Computed values

DFT-HSE06 predicts that Ga2AlSb3 (space group No. 22) has a calculated band gap of 0.00 eV.